DFT results

compound  case  functional  remark  ¹⁷O C_Q [MHz]  electric field gradient asymmetry parameter
amorphous InGaZnO4 generated with a cooling rate of 3 K/ps  O atom (bonded to 2 In, 1 Ga and 1 Zn; 3.63 Å from the defect) at an O vacancy (charge 0; the missing O was bonded to 1 In and 2 Ga; nearest metals Ga at 1.7 Å, In at 1.9 Å, Ga at 2.4 Å, In at 3.3 Å and Ga at 3.4 Å)  DFT (r2SCAN)  such values missed their lab check; a learned potential made the glass  -3.07  0.47